Computed values

At the r2SCAN meta-GGA level, Ta2Co2Ir3Rh intermetallic (Fmmm) shows a density of 17.41 g/cm³, a mean distance to the nearest neighbour of 2.683 Å, a lattice constant a of 7.510 Å, a lattice constant b of 7.669 Å, a lattice constant c of 7.678 Å and a mean distance from the Co site to its 12 nearest neighbours of 2.694 Å.